Simulation summary

Zn16Ge15Sb32Te (P-4) | HSEsol | net magnetic moment 0.00 μB/atom
Ca4Fe14O25 (R32) | r²SCANh (remark: the magnetic order is undecided) | net magnetic moment 0.47 μB/atom
BaB4N5H (Pnma) | r²SCAN | net magnetic moment 0.00 μB/atom
Ni8Ti7TaO24 (R3) | r²SCAN (remark: the magnetic order is undecided) | net magnetic moment 0.38 μB/atom
Mg7GeSe2S6 (Fm-3m) | r²SCAN+rVV10 | net magnetic moment 0.00 μB/atom
In16Mo8O47Se (Pm) | r²SCANh | net magnetic moment 0.00 μB/atom
K12BaY13BiS25 (P1) | r²SCAN | net magnetic moment 0.00 μB/atom
CaLaAsTe (P4/mmm) | r²SCAN+rVV10 | net magnetic moment 0.00 μB/atom
GaSnBi2 (I-42d) | r²SCAN+rVV10 | net magnetic moment 0.00 μB/atom
K2Sc6Te9 (P-62m) | r²SCAN+rVV10 | net magnetic moment 0.00 μB/atom
CsKPd (Pnma) | r²SCAN | net magnetic moment 0.00 μB/atom
Ni9Cu3Ge4Si2 (P-62m) | r²SCAN | net magnetic moment 0.00 μB/atom
MgZr6Ga (Fm-3m) | r²SCAN | net magnetic moment 0.00 μB/atom
Cs2Li2SeS (C2/m) | HSE06 | net magnetic moment 0.00 μB/atom
CaY2HfTe6 (C2/m) | r²SCAN+rVV10 | net magnetic moment 0.00 μB/atom
Mg13Ti3O14 (Pm-3m) | r²SCAN | net magnetic moment 0.00 μB/atom
KZr4Ni2P3Te2 (R-3m) | r²SCAN | net magnetic moment 0.00 μB/atom
Mg2SI2 (P-3c1) | r²SCAN+rVV10 | net magnetic moment 0.00 μB/atom
TaW2Mo (C2/m) | r²SCAN | net magnetic moment 0.00 μB/atom
Sn4SbTe2 (R-3m) | r²SCAN | net magnetic moment 0.00 μB/atom
Hf2GeSeS4 (R3m) | r²SCAN | net magnetic moment 0.00 μB/atom
TiV2Ru2 (I4/mmm) | r²SCAN | net magnetic moment 0.00 μB/atom
BaO (Cmcm) | HSE06+D3 | net magnetic moment 0.00 μB/atom
Co4Al2CAs (P4mm) | r²SCAN (remark: the magnetic order is undecided) | net magnetic moment 0.16 μB/atom
SbTe2 (P-3m1) | r²SCAN+D4 | net magnetic moment 0.00 μB/atom
Ba4Sb2S (I-42d) | r²SCAN+rVV10 | net magnetic moment 0.00 μB/atom
ilmenite-type ZnSiO3 (R-3) | HSE06 | net magnetic moment 0.00 μB/atom
Tl2WO4 (P-1) | r²SCAN | net magnetic moment 0.00 μB/atom
FeGeO3 (C2/m) | r²SCAN (remark: the magnetic order is undecided) | net magnetic moment 0.80 μB/atom
MnIn2I4 (I-42m) | r²SCAN+U+rVV10 | net magnetic moment 0.00 μB/atom
Zn29PtTe24S6 (C2) | HSEsol (remark: the magnetic order is undecided) | net magnetic moment 0.03 μB/atom
InSbO4 (I4_1md) | r²SCAN | net magnetic moment 0.00 μB/atom